First-principles data

compound & symmetry & case & method & remark & result \\
\hline
N2S4O2 & P-1, No. 2 & - & PBEsol, with HSE06's band energies & - & acoustic-phonon share of the inverse hole mobility 1/μ_h (nearest 5%) 10 %; hole transport lifetime τ_tr 2 fs; μ_h (best axis, full matrix elements) 1 cm2/V·s; absolute value of the Seebeck coefficient S at p = 10¹⁸ cm⁻³ (p-type, same model) 630 uV/K; valence-band DOS mass m*_DOS based on HSE06 band energies 4.58 m_e; weighted hole mobility μ(m*_DOS/m_e)^(3/2) 6 cm2/V·s \\
Sn2Ta2O7 & Fd-3m & - & r²SCAN & - & shear modulus μ 92 GPa; E 234 GPa \\
V4Ta2O9 & P-3c1, No. 165 & - & HSE06, on the structure from r2SCAN+U, of the electrons alone, at long wavelengths & - & index of refraction (n) 2.592; Δn 0.250 \\
Ga6Ir4MnGe2 & I4122, No. 98 & - & r²SCAN & - & crystallographic density D_x 11.56 g/cc; formation energy with respect to competing phases 125 meV per atom; cohesive energy per atom 4.68 eV atom⁻¹; Fermi-level density of states 0.24 per eV per atom \\
Zr3As2Se2 & R-3m & - & rev-vdW-DF2 & - & heat of formation -1.2 eV atom⁻¹ \\
SnZnRu4Ta2 & I41/amd, No. 141 & - & HSE06 & - & heat of formation -0.7 eV atom⁻¹ \\
CoMn5S4 & Pm & - & r²SCAN & - & shear modulus μ 33 GPa; E 87 GPa \\
Cd3YBaLiSb4 & P21/m, No. 11 & temperature: 600, bands: hse06, doping: 19 & Boltzmann transport at a constant relaxation time (r2SCAN's bands fitted to HSE06's, with spin-orbit coupling) & - & Seebeck coefficient at 600 K and a hole concentration of 10¹⁹ cm⁻³ in the constant relaxation time approximation 263 uV/K; conductivity effective mass m*_c for 10¹⁹ cm⁻³ p-type doping at 600 K 0.31 m_e; complexity factor at 600 K under 10¹⁹ cm⁻³ hole doping 1.6; p-type power factor maximised over carrier concentration at 600 K for a 10 fs scattering time 12.5 μW/(cm K²); peak thermoelectric power factor (PF) for holes along the most favourable axis at 600 K with a constant relaxation time of 10 fs 13.7 μW/(cm K²); p-type power factor anisotropy at 600 K (best-axis peak over worst-axis value at the same doping) 1.2 \\
B3O2F5 & Cc & - & r²SCAN & - & low-frequency dielectric constant 3 \\
Mg6LuKSe2S6 & R-3m, No. 166 & - & HSE06 & - & calculated smallest direct gap 2.92 eV; crystallographic density D_x 3.06 g/cc; formation energy with respect to competing phases 41 meV per atom \\
gadolinium aluminate perovskite & Pnma, No. 62 & temperature: 300 & Boltzmann equation in r2SCAN & without scattering by spins & directionally averaged lattice thermal conductivity κ_L at 300 K from the r2SCAN phonon BTE 10.17 W m⁻¹ K⁻¹; lowest directional κ_L at 300 K (r2SCAN) 9.00 W m⁻¹ K⁻¹; ratio of maximum to minimum directional lattice thermal conductivity at 300 K from the Boltzmann transport equation with the r2SCAN functional 1.25 \\
SrB2O4 & Pbcn & - & r2SCAN+rVV10 & - & crystallographic density D_x 3.41 g/cc; formation energy with respect to competing phases 16 meV per atom; cohesive energy per atom 6.63 eV atom⁻¹ \\
V4CN3 & P-6m2 & - & r²SCAN & - & heat of formation -1.1 eV atom⁻¹ \\
Fe2KP2 & I4/mmm, No. 139 & double counting: fixed, bands: r2scan, kelvin: 600 & r2SCAN+DMFT at 600 K with a fixed double counting & with mostly assumed scattering & electronic contribution to the thermal conductivity of the paramagnetic phase at 600 K (DMFT) 11.6 W m⁻¹ K⁻¹ \\
BeB4S7 & C2, No. 5 & - & r²SCAN & - & volume 14 Å³ per atom \\
Mn4KAs3 & P4/mmm, No. 123 & - & r²SCAN & - & heat of formation -0.6 eV atom⁻¹ \\
orthorhombic magnesium silicon nitride & Pna21, No. 33 & (100) slab & r2SCAN+rVV10 & - & ionization potential (IP) 5.0 eV \\
ordered ScGa0.5Al0.5 & Amm2, No. 38 & - & r²SCAN & the magnetic order is undecided & net magnetization 0.0 μB per atom \\
Au3PtH & R3m, No. 160 & - & G₀W₀@r2SCAN & - & G0W0 quasiparticle lifetime of electrons 2 eV above the Fermi level 14.7 fs; electron inelastic mean free path λ at 2 eV in the G0W0 approximation 17.3 nm; electron inelastic mean free path λ at 5 eV in the G0W0 approximation 3.5 nm; quasihole lifetime at 2 eV from one-shot GW 12.5 fs; inelastic scattering length of holes at 2 eV in the G0W0 approximation 3.5 nm \\
CrTl2LiF6 & P-3m1, No. 164 & - & harmonic phonons (r2SCAN, with PBEsol+U's Born charges) & - & mean force constant of Li (r2SCAN) 31 N/m; r2SCAN rms vibrational amplitude of Li per Cartesian direction at 298 K 0.174 Å \\
rhombohedral antimony & - & - & optB86b-vdW & - & net magnetization 0.0 μB per atom \\
GaZnON & P3m1, No. 156 & - & HSE06 & - & calculated bandgap 2.6 eV \\
MgAs2O6 & P-31m & temperature: 300 & r²SCAN & - & phonon thermal conductivity along the c axis at 300 K from r2SCAN Boltzmann transport calculations 9.39 W m⁻¹ K⁻¹ \\
wurtzite cadmium selenide & - & carriers: holes & a thermal average over PBEsol's bands (fitted to HSE06's, with spin-orbit coupling) & - & HSE06 hole conductivity mass m*_cond 0.959 m_e \\